{"compound": "CdI2-type hafnium diselenide", "system": "nanosheet, 3 layers", "method": "HSE06@PBE", "electron affinity [eV]": 4.71}